compound	symmetry	case	method	remark	result
SiO2	-	struck O lattice atom, alpha-quartz phase, 2 bonds to silicon, simulation cell of 180 atoms at 0 K, initial velocity roughly 3° from [000-1] and 45° from head-on to a bonded neighbour, Si atom 1.1 Å forward along that line and 1.2 Å off it, one run with recoil energy 20.6 eV	r2SCAN molecular dynamics	-	kinetic energy of the primary knock-on atom at 2.9 fs 17.83 eV; kinetic energy of the primary knock-on atom at 3.67 fs 16.52 eV; kinetic energy of the primary knock-on atom at 6.14 fs 14.05 eV; kinetic energy of the primary knock-on atom at 8.76 fs 12.93 eV; kinetic energy of the primary knock-on atom at 12.53 fs 9.93 eV; kinetic energy of the primary knock-on atom at 19.43 fs 5.73 eV
Al2O3 (aluminum oxide)	-	struck Al lattice atom, corundum lattice, primary knock-on atom with 6 bonds to O, 190-atom simulation cell at 0 K, initial velocity along [0.57 0.43 -1 -0.31], 3° off the direction of a bond partner, impact parameter 0.1 Å for the O atom 1.9 Å ahead, one run at a recoil energy of 39.1 eV	r2SCAN molecular dynamics	-	kinetic energy of the primary knock-on atom at 36.37 fs 1.04 eV; kinetic energy of the primary knock-on atom at 53.55 fs 0.10 eV; kinetic energy of the primary knock-on atom at 81.15 fs 0.58 eV; kinetic energy of the primary knock-on atom at 122.17 fs 0.20 eV; kinetic energy of the primary knock-on atom at 181.43 fs 0.26 eV
ordered Si0.5Ge0.5	F-43m	struck Si lattice atom, primary knock-on atom with 4 bonds to Ge, initial kinetic energy 22.6 eV, directed along [1 1 0.17], 28° from head-on with a bonded neighbor, aimed 0.5 Å wide of the Si atom 3.9 Å ahead, one 144-atom simulation at 0 K	r2SCAN molecular dynamics	-	kinetic energy of the primary knock-on atom at 415.27 fs 0.05 eV; kinetic energy of the primary knock-on atom at 622.54 fs 0.48 eV; kinetic energy of the primary knock-on atom at 931.57 fs 0.20 eV
Si	Fd-3m	recoiling Si atom, bonded to 4 Si, 144-atom cell at 0 K, kicked about 3° off [100], 52° from pointing at a bonded neighbour, on a line that passes 1.9 Å from the Si atom 1.4 Å ahead, one trajectory after a recoil of 15.7 eV	r2SCAN molecular dynamics	-	kinetic energy of the primary knock-on atom at 36.44 fs 5.44 eV; kinetic energy of the primary knock-on atom at 57.27 fs 0.26 eV; kinetic energy of the primary knock-on atom at 81.84 fs 0.02 eV
Ge	Fd-3m	recoiling Ge atom, bonded to 4 Ge, 144-atom cell at 0 K, kicked about 3° off [110], 37° from pointing at a bonded neighbour, on a line that passes 0.2 Å from the Ge atom 4.0 Å ahead, one trajectory after a recoil of 32.6 eV	r2SCAN molecular dynamics	-	kinetic energy of the primary knock-on atom at 6.09 fs 30.68 eV; kinetic energy of the primary knock-on atom at 8.6 fs 28.76 eV; kinetic energy of the primary knock-on atom at 12.54 fs 25.10 eV; kinetic energy of the primary knock-on atom at 18.22 fs 22.22 eV; kinetic energy of the primary knock-on atom at 27.14 fs 19.58 eV; kinetic energy of the primary knock-on atom at 39.27 fs 12.54 eV
AlN (aluminum nitride)	P63mc	struck N lattice atom, wurtzite lattice, 4 Al nearest neighbours, simulation cell of 192 atoms at 0 K, initial velocity at roughly 3° to [10-10] and 59° to the direction towards a bonded neighbour, along a line passing 0.5 Å from the Al atom 3.6 Å in front, a single 15.7 eV recoil event	r2SCAN molecular dynamics	-	kinetic energy of the primary knock-on atom at 2.29 fs 14.72 eV; kinetic energy of the primary knock-on atom at 3.83 fs 13.39 eV; kinetic energy of the primary knock-on atom at 5.39 fs 11.87 eV; kinetic energy of the primary knock-on atom at 7.88 fs 9.62 eV; kinetic energy of the primary knock-on atom at 11.59 fs 6.48 eV; kinetic energy of the primary knock-on atom at 17.26 fs 2.97 eV
HfO2 (hafnium oxide)	-	struck O lattice atom, monoclinic baddeleyite structure, axes a < b < c, β = 99°, bonded to 4 Hf, 192-atom cell at 0 K, kicked about 3° off the line of one of its bonds, towards that neighbour, 3° from pointing at a bonded neighbour, 53° from the c axis, on a line that passes 0.1 Å from the Hf atom 2.1 Å ahead, one trajectory after a recoil of 35.7 eV	r2SCAN molecular dynamics	the pseudopotentials are a few % off in the closest collision	kinetic energy of the primary knock-on atom at 312.71 fs 0.04 eV; kinetic energy of the primary knock-on atom at 470.2 fs 0.01 eV
C	Fd-3m	struck C lattice atom, struck atom bonded to 4 C, 27.1 eV transferred, single event, 184 atoms per cell, 0 K, initial momentum along [-0.04 -0.73 1], 35° off the direction to a bonded atom, C lying 2.5 Å downrange at a lateral offset of 0.4 Å	r2SCAN molecular dynamics	-	kinetic energy of the primary knock-on atom at 2.16 fs 22.36 eV; kinetic energy of the primary knock-on atom at 3.25 fs 17.32 eV; kinetic energy of the primary knock-on atom at 5.04 fs 11.53 eV; kinetic energy of the primary knock-on atom at 7.22 fs 8.52 eV; kinetic energy of the primary knock-on atom at 10.78 fs 3.36 eV; kinetic energy of the primary knock-on atom at 15.83 fs 0.77 eV
SiC	P63mc	recoiling C atom, 4H polytype, on one of the polytype's inequivalent sites, bonded to 4 Si, 192-atom cell at 0 K, kicked about 3° off the line of one of its bonds, towards that neighbour, 3° from pointing at a bonded neighbour, 68° from the c axis, on a line that passes 0.1 Å from the Si atom 1.9 Å ahead, one trajectory after a recoil of 42.8 eV	r2SCAN molecular dynamics	-	kinetic energy of the primary knock-on atom at 272.76 fs 0.14 eV
MgO (magnesium oxide)	Fm-3m	struck Mg lattice atom, PKA coordinated by 6 O, 184-atom supercell, 0 K, recoil about 3° off [110] and 43° from the direction to a bonded neighbor, impact parameter 0.1 Å with the Mg atom 3.0 Å ahead, single trajectory, PKA energy 35.7 eV	r2SCAN molecular dynamics	-	kinetic energy of the primary knock-on atom at 34.86 fs 0.21 eV; kinetic energy of the primary knock-on atom at 52.02 fs 0.11 eV
Si3N4	-	struck N lattice atom, β-Si3N4, PKA on a threefold axis and bonded to 3 Si, 182-atom supercell, 0 K, recoil direction ~3° from [11-20], 22° from the direction to a bonded neighbor, impact parameter 0.2 Å with the N atom 4.8 Å ahead, single trajectory, PKA energy 32.6 eV	r2SCAN molecular dynamics	-	kinetic energy of the primary knock-on atom at 293.91 fs 0.10 eV